Crystal & Space group & System & Theory & Remark & Voronoi spin population of the atom [electrons] \\
\hline
o-hafnia & No. 29 & Sr–Ta defect pair (SrHf–TaHf), charge 0, spin 1/2, about C1 symmetry, nucleus: Hf with 7 O at 2.03 to 2.27 Å, 4.0 Å from the atom with the most spin & DD-PBE0 on HSE06 geometries & this charge is never the stable one; the electron may be partly the host's own & 0.008 \\
4H-silicon carbide & - & Al dopant on a Si site neighboring a vanadium dopant on a Si site, 4H polytype, charge -1, spin 1/2, on the hexagonal site of Si and the quasi-cubic site of Si, about Cs symmetry, nucleus: Si with 4 C at 1.84 to 1.90 Å, 3.11 Å from the atom with the most spin, mean of 2 alike & PBEsol on HSE06 geometries & - & 0.009 \\